Q: What does G0W0@ωB97X-D3(BJ)//ωB97X-D3(BJ) give for gaseous nPr (name: propyl radical) (remark: not checked against measurements)?
A: The E_B of occupied level 7 (numbered from the HOMO, degenerate levels grouped) is 19.3 eV, the E_B of occupied level 8 (numbered from the HOMO, degenerate levels grouped) is 19.8 eV, the E_B of occupied level 9 (numbered from the HOMO, degenerate levels grouped) is 21.8 eV, the E_B of occupied level 10 (numbered from the HOMO, degenerate levels grouped) is 22.4 eV and the E_B of occupied level 11 (numbered from the HOMO, degenerate levels grouped) is 25.1 eV.